Simulation summary

* C13H12N4O4 (P21): r2SCAN+rVV10 H–N nearest-neighbor distance 1.01 Å, C–H nearest-neighbor distance 1.08 Å, O–N nearest-neighbor distance 1.23 Å, C–N nearest-neighbor distance 1.31 Å, dNN(C–C) 1.38 Å
* Co-Zn compound CoZn (P4/nmm): DFT (r2SCAN) n(Co 3d) per atom summed over filled states 7.8, barycentre of the filled part of the Co 3d band referenced to the Fermi energy -2.87 eV, n(Zn 3d) per atom summed over filled states 10, barycentre of the filled part of the Zn 3d band referenced to the Fermi energy -7.79 eV